formula & symmetry & system & observed & method & remark & result \\
\hline
L-antimony(III) oxyfluoride(001) & - & terminated by Sb over O, from the bulk band edges & - & r²SCAN+rVV10 & - & ionization energy 5.23 eV \\
HZO & No. 2 & Co replacing Hf (CoHf) & - & HSE06 & further charges may be stable & zero phonon line (electron capture at charge -1) 3.48 eV; relaxation energy (electron capture at charge -1) 1.00 eV; mean phonon energy (electron capture at charge -1) 74 meV; lower bound on the Huang Rhys factor (electron capture at charge -1) 13.5; classical barrier to nonradiative capture (electron capture at charge -1) 1.55 eV; emission peak if radiative (electron capture at charge -1) 2.49 eV \\
RbMgPO$_4$·6H$_2$O & No. 31 & - & - & r²SCAN+rVV10 & - & exfoliation energy without relaxing the layer 220.0 meV/Å²; layer spacing in the crystal 6.11 Å; shortest contact between layers 1.59 Å \\
marcasite-type nickel diantimonide(010) & - & terminated by Sb over Ni & - & r2SCAN & - & work function 4.63 eV \\
Cu2In2Te3S & C2 & S vacancy & - & r²SCAN+rVV10 with HSE06 band edges & - & unpaired electrons (charge 0) 0.00; unpaired electrons (charge -1) 1 \\
Ag2AlBSe4 & I-4 & B vacancy & - & r²SCAN with HSE06 band edges & further charges may be stable & unpaired electrons (charge 0) 1; unpaired electrons (charge -1) 0.00; unpaired electrons (charge -2) 1; unpaired electrons (charge -3) 0.00 \\
omega-phase zirconium(10-10) & - & terminated by half a layer of Zr over Zr & Zr (P63/mmc): work function 4.13 eV (compact iodide-process wire after prolonged annealing, thermionic emission) & r2SCAN & - & work function 3.77 eV \\
Mg$_2$ZnO$_3$ (magnesium zinc oxide) & No. 36 & Li replacing Mg (LiMg) & - & HSE06 & further charges may be stable & transition level above valence band (0/-1) 0.92 eV; transition level below conduction band (0/-1) 3.38 eV \\